A free-standing 2D crystal of USbAsO<sub>6</sub> was studied in HISS (remark: doubtful), where its ionization energy equals 7.33 eV.